{"formula": "tetragonal Li2Be2PBi", "sg": "P4mm", "xc": "PBEsol", "elastic tensor component C11 [GPa]": 138.6, "elastic tensor component C12 [GPa]": 4.68, "elastic tensor component C13 [GPa]": 22.11, "elastic tensor component C33 [GPa]": 83.13, "elastic tensor component C44 [GPa]": 29.51}
{"formula": "cubic NiAu7", "sg": "Fm-3m", "xc": "PBEsol", "density of states N(E) averaged over approximately EF ± 0.2 eV [states/eV per atom]": 0.405, "polycrystalline shear modulus in the Voigt-Reuss-Hill approximation [GPa]": 25.57, "Hill Young's modulus EH [GPa]": 73.23, "elastic tensor component C11 [GPa]": 196.5, "elastic tensor component C12 [GPa]": 170.7, "elastic tensor component C44 [GPa]": 40.31}
{"formula": "orthorhombic Cs2CaTeS", "sg": "Ima2", "xc": "HSE06", "remark": "doubtful: the cell and its end members may not have kept one structure", "E_mix (ref. Cs2CaTe2 and Cs2CaS2, both Ibam) [meV atom⁻¹]": 8.032}
{"formula": "tetragonal ordered Al0.5In0.5Sc", "sg": "P4/mmm", "xc": "LDA", "remark": "doubtful: it includes the strain energy of another functional's geometry", "E_f [eV per atom]": -0.48}
{"formula": "CaHfPt2", "sg": "P4/mmm", "xc": "PBEsol", "Debye temperature derived from elastic moduli [K]": 224.1}
{"formula": "tetragonal ordered Sn0.125Ge0.125Si0.75", "sg": "P-42m", "case": "(001) biaxial strain, ε = -1.2%", "xc": "r2SCAN", "unit-cell parameter a [Å]": 5.537, "c lattice constant [Å]": 5.661, "D_calc [g/cm³]": 3.443, "average nearest-neighbor distance [Å]": 2.393, "shortest Ge–X distance (X in the first shell) [Å]": 2.409, "d_max from Ge to its first coordination shell [Å]": 2.409}
{"formula": "trigonal CaGa2Si2", "sg": "P-3m1", "xc": "AM05", "density of states N(E) averaged over approximately EF ± 0.2 eV [states/eV per atom]": 0.206}
{"formula": "cubic LiTaRuSi", "sg": "F-43m", "xc": "WC", "hole effective mass mh* harmonically averaged over directions [mₑ]": 0.616}
{"formula": "tetragonal NbSi2C3", "sg": "I-4m2", "xc": "r2SCAN", "remark": "doubtful", "intrinsic resistivity at 300 K [μΩ·cm]": 136.7}
{"formula": "ZrRh2Ni", "sg": "P4/mmm", "xc": "GAM", "lowest q = 0 optical phonon frequency ν_opt (minus sign if imaginary) [cm^-1]": 160.9}
{"formula": "monoclinic CaSiGeO5", "sg": "C2/c", "xc": "PBEsol", "aggregate shear-wave velocity VS [km/s]": 3.784, "Debye temperature derived from elastic moduli [K]": 569.6}
{"formula": "triclinic RbSnAlF6", "sg": "P1", "xc": "r2SCAN", "remark": "doubtful", "lowest q = 0 optical phonon frequency ν_opt (minus sign if imaginary) [cm^-1]": 24.43, "ε∞ (isotropic average)": 2.372, "isotropically averaged refractive index n(λ → ∞)": 1.540}
{"formula": "cubic MgLu3O", "sg": "Pm-3m", "case": "+3% biaxial strain in (111), no Poisson relaxation", "xc": "r2SCAN", "lowest q = 0 optical phonon frequency ν_opt (minus sign if imaginary) [cm^-1]": 96.13}
{"formula": "monoclinic ordered AgIn0.5Ga0.5F3", "sg": "C2/m", "case": "in the unit cell of Ag2AuGaF6", "xc": "r2SCAN", "lowest q = 0 optical phonon frequency ν_opt (minus sign if imaginary) [cm^-1]": -30.21}
{"formula": "tetragonal GaAl2P3", "sg": "I-4m2", "case": "under uniaxial strain of +1.2% in the [001] direction", "xc": "PBEsol on HSE06 bands with spin–orbit coupling", "electron mobility (directional average, 300 K) [cm²/(V s)]": 488.2, "electron mobility parallel to the applied stress at room temperature [cm²/(V s)]": 622.7, "average electron mobility perpendicular to the stress at room temperature [cm²/(V s)]": 420.9, "one-third of the trace of the hole mobility tensor at room temperature [cm²/(V s)]": 174.4, "hole mobility parallel to the applied stress at room temperature [cm²/(V s)]": 157.6, "average hole mobility perpendicular to the stress at room temperature [cm²/(V s)]": 182.8}
{"formula": "hexagonal Ti4AuSiN2", "sg": "P-6m2", "xc": "PET-OMat-S (machine-learned potential)", "elastic tensor component C44 [GPa]": 91.77, "Voigt-Reuss-Hill Poisson ratio ν_VRH": 0.283, "polycrystalline longitudinal sound velocity [km/s]": 6.336, "aggregate shear-wave velocity VS [km/s]": 3.484, "Debye temperature derived from elastic moduli [K]": 492.0}
{"formula": "tetragonal Al7NP6", "sg": "I-4m2", "case": "in the unit cell of Ga7NP6", "xc": "r2SCAN", "remark": "without LO-TO splitting", "highest Γ-point phonon frequency [cm^-1]": 544}
{"formula": "tetragonal Ca4GaSb", "sg": "P4/mmm", "xc": "PBEsol", "remark": "without LO-TO splitting", "highest Γ-point phonon frequency [cm^-1]": 209}
{"formula": "tetragonal LaPt2Si2", "sg": "I4/mmm", "xc": "PBEsol+SOC", "density of states N(E) averaged over approximately EF ± 0.2 eV [states/eV per atom]": 0.588}
{"formula": "trigonal HfMoC", "sg": "P31m", "xc": "PET-OMat-S (machine-learned potential)", "elastic tensor component C44 [GPa]": 102.4, "Voigt-Reuss-Hill Poisson ratio ν_VRH": 0.314, "polycrystalline longitudinal sound velocity [km/s]": 5.589, "aggregate shear-wave velocity VS [km/s]": 2.911, "Debye temperature derived from elastic moduli [K]": 401.2}
{"formula": "orthorhombic Ti2Cr", "sg": "Cmcm", "case": "(001) biaxial strain, ε = -1.5%", "xc": "optB86b-vdW", "density of states N(E) averaged over approximately EF ± 0.2 eV [states/eV per atom]": 1.312}
{"formula": "trigonal Sr3CaTa2O9", "sg": "P-3m1", "xc": "OFR2", "CBM effective mass [mₑ]": 0.64}
{"formula": "rhombohedral Ca3GeN3", "sg": "R-3", "xc": "PBEsol", "bulk modulus B [GPa]": 80}
{"formula": "triclinic PtTe5", "sg": "P-1", "xc": "HSE06", "density of states N(E) averaged over approximately EF ± 0.4 eV [states/eV per atom]": 0.178}